Calculated properties

HSE06 hybrid DFT run on BaTiN2 [I-42d] finished: calculated Eg^dir = 2.811 eV
HSE03+SOC run on ordered SrLuCuSe1.5S1.5 [Cm, #8] finished: calculated Eg^dir = 2.042 eV
HISS+SOC run on Ra3SrO4 [Cmmm, #65] finished: calculated Eg^dir = 3.248 eV
HSE06 hybrid DFT run on ordered Mg0.4Hg0.2Zn0.4Se [I-4m2, #119] finished: calculated Eg^dir = 1.901 eV